| crystal | system | method | electron affinity (EA) [eV] |
|---|---|---|---|
| ZnPSeS2 | isolated sheet | PBEsol | 3.86 |